formula  space group  theory  formation energy [eV atom⁻¹]
Ag5Zn4 intermetallic  I4/mmm  PET-OMat-S (machine-learned potential)  -0.01
BaGe7P12  R-3  r2SCAN  -0.22
SrZrP2O8  P-3m1  r2SCAN  -3.10
scandium copper silver oxide (Sc2CuAgO4)  P-6m2  HSE06  -2.51